## H2* → 2 H* on I-precovered Ir(111) (6.8 I/nm²), slab area 1.03 × 10⁻¹⁴ cm² per cell
r2SCAN+rVV10//rev-vdW-DF2 results
remark: not checked against measurements; an adsorbed state may be short-lived
surface reaction energy ΔE, each adsorbate in its own cell: -0.13 eV

## dissociation of adsorbed ZnI into adsorbed Zn and I on Mo(110)
RPBE//rev-vdW-DF2 results
remark: this method puts whole depositions too far uphill; a bond is so stretched that an adsorbate may be little more than its pieces
surface reaction energy ΔE, each adsorbate in its own cell: -0.27 eV

## Si(100)-(2×1), with one Cl on each dimer atom, etch step (*Si)SiCl3 → *SiCl + SiCl2(g) (SiCl2 leaving; once the site has reacted with 2 HCl), 1.18 nm² cell
ωB97M-V//r2SCAN+rVV10 results
remark: r2SCAN+rVV10 missed its lab check on desorption; includes the strain of a crowded layer
reaction energy with the separated products as the final state: 1.27 eV
desorption energy of the volatile product: 0.43 eV

## amorphous WO3 with 4.1 OH per nm² (a model of tungsten's native oxide), carrying the product of O-H* + MoO2Cl2 → O-MoO2Cl* + HCl, reaction MoO2Cl* + H2 → (MoO2Cl·H2)* (with its H-H bond parted), 1.46 nm² of surface per supercell
HSE06-D3(BJ)//r2SCAN+rVV10 results
remark: not checked against measurements; one patch of a glass that a learned potential made; the path was followed in a higher electronic state; the precursor's own reaction is doubtful
E(adsorbed products) − E(separated reactants): -0.53 eV